Calculated properties

r²SCAN molecular dynamics gives the recoil ejection of HfCl from the surface of originally bare monoclinic HfO2(-111) to which HCl has been added at 3.1 per nm² (COM kick to HfCl along the outward normal, E_recoil = 25.35 eV, 5 Hf-O bonds to slab, group's Hf at depth 2.47 Å from topmost atom, A_cell = 1.31 nm², T = 0 K, one run) a net potential-energy increase ΔE_p after 98.8 fs of 13.38 eV, a net potential-energy increase ΔE_p after 119.8 fs of 13.71 eV, a net potential-energy increase ΔE_p after 143.8 fs of 15.71 eV, a net potential-energy increase ΔE_p after 173.8 fs of 15.89 eV, a net potential-energy increase ΔE_p after 205.3 fs of 16.93 eV and a net potential-energy increase ΔE_p after 238.3 fs of 17.04 eV.